Task: estimate the r²SCAN+rVV10 result for monoclinic (P21/c) HfO2 with Al on 12.5% of the cation sites and compensating vacancies on 3.12% of the O sites, with the dopants clustered on neighbouring sites (no applied stress or strain, modeled with a Hf<sub>28</sub>Al<sub>4</sub>O<sub>62</sub> cell).
Answer: average dynamical charge of Al, Born (transverse) 3.33 e, average dynamical charge of Hf, Born (transverse) 5.02 e and average dynamical charge of O, Born (transverse) -2.48 e

Q: What does r²SCAN+rVV10 give for wurtzite Al<sub>0.67</sub>Sc<sub>0.33</sub>N:C,O (4.17% C and 4.17% O on an anion-site basis) (zero stress, one Al<sub>32</sub>Sc<sub>16</sub>C<sub>2</sub>N<sub>44</sub>O<sub>2</sub> special quasirandom structure (SQS))?
A: The average Born effective charge of Al perpendicular to the c axis is 2.63 e, the average cc component of the Born effective charge tensor of Al is 2.72 e, the average Born effective charge of Sc perpendicular to the c axis is 3.00 e, the average cc component of the Born effective charge tensor of Sc is 3.43 e, the average Born effective charge of N perpendicular to the c axis is -2.78 e and the average cc component of the Born effective charge tensor of N is -2.96 e.

Task: estimate the r²SCAN+rVV10 result for wurtzite AlN alloyed with Zn and Si at 8.33% and 8.33% of the cation sites, respectively ((0001)-oriented film at +3% biaxial strain, single Al<sub>40</sub>Zn<sub>4</sub>Si<sub>4</sub>N<sub>48</sub> special quasirandom structure).
Answer: average Born effective charge of Al perpendicular to the c axis 2.57 e, average cc component of the Born effective charge tensor of Al 2.75 e, average Born effective charge of Zn perpendicular to the c axis 1.82 e, average cc component of the Born effective charge tensor of Zn 1.93 e, average Born effective charge of Si perpendicular to the c axis 3.09 e and average cc component of the Born effective charge tensor of Si 3.36 e

Q: What does r²SCAN+rVV10 give for wurtzite AlN alloyed with In and Y at 16.7% and 16.7% of the cation sites, respectively (zero stress, one Al<sub>32</sub>In<sub>8</sub>Y<sub>8</sub>N<sub>48</sub> special quasirandom structure (SQS))?
A: The average Born effective charge of Al perpendicular to the c axis is 2.60 e, the average cc component of the Born effective charge tensor of Al is 2.71 e, the average Born effective charge of In perpendicular to the c axis is 2.68 e, the average cc component of the Born effective charge tensor of In is 2.92 e, the average Born effective charge of Y perpendicular to the c axis is 3.18 e and the average cc component of the Born effective charge tensor of Y is 3.32 e.